First-principles data

- Cl-passivated Si(111) (one Cl per top-layer Si) after substitution of F for Cl at 5.2 nm⁻², recoil ejection of SiF from the surface, individual trajectory after a 7.684 eV surface-normal kick toward the vacuum on SiF as a whole, linked to the slab by 3 Si–Si bonds, its Si located 2.06 Å below the uppermost atom, 1.15 nm² cell at 0 K: r2SCAN molecular dynamics vertical displacement of SiF at 9.41 fs 0.52 Å, vertical displacement of SiF at 19.96 fs 1.03 Å, vertical displacement of SiF at 33.5 fs 1.54 Å, vertical displacement of SiF at 49.78 fs 2.03 Å, vertical displacement of SiF at 67.86 fs 2.52 Å, vertical displacement of SiF at 90.69 fs 3.06 Å
- a-InGaZnO (In:Ga:Zn = 2:3:1), O atom (bonded to 1 In and 2 Ga; to 2 In and 2 Ga without the defect; 2.82 Å from the defect) at an O vacancy holding two H (charge +2; as one H on metal and a hydroxyl; the missing O was bonded to 1 In and 2 Ga; nearest metals Ga at 1.8 Å, In at 2.2 Å, Ga at 2.5 Å, Ga at 3.4 Å and Ga at 3.8 Å): r2SCAN meta-GGA (remark: not checked against measurements; a learned potential made the glass; without the cell's charged background, about 0.2 eV higher per unit of positive charge; with the core hole its sign may differ) initial-state O 1s core-level binding energy shift relative to the O average in the defect-free film -0.28 eV, defect-induced initial-state shift in the O 1s binding energy of the same atom -0.14 eV
- amorphous In-Ga-Zn oxide (In:Ga:Zn = 1:4:1), Ga atom (neighbours O at 1.84, 1.92, 1.95 and 2.11 Å; H at 1.66 Å; nearest metal Ga at 2.86 Å; 1.66 Å from the defect) at interstitial H (charge -1; as H on metal; nearest metals Ga at 1.7 Å, Zn at 1.9 Å, Ga at 2.5 Å, Ga at 2.6 Å and Ga at 3.2 Å): r2SCAN meta-GGA (remark: not checked against measurements; a learned potential made the glass; usually not the lowest form at this charge; without the cell's charged background, about 0.2 eV higher per unit of positive charge; with the core hole its sign may differ) initial-state Ga 1s core-level binding energy shift relative to the Ga average in the defect-free film -0.32 eV, defect-induced initial-state shift in the Ga 1s binding energy of the same atom -0.09 eV
- orthorhombic hafnium oxide (Pca21, no. 29), nearest-neighbor Ta_Hf–Mg_Hf pair, charge 0, spin 1/2, about C1 symmetry, nucleus: Hf with 7 O at 2.01 to 2.24 Å, 2.24 Å from the atom with the most spin: r2SCAN on HSE06 geometries (remark: this charge is never the stable one; the electron may be partly the host's own; the isotropic part lacks core polarization) isotropic hyperfine coupling constant of ¹⁷⁷Hf -15.8 MHz, ¹⁷⁷Hf anisotropic hyperfine parameter b (A∥ = a + 2b) -0.63 MHz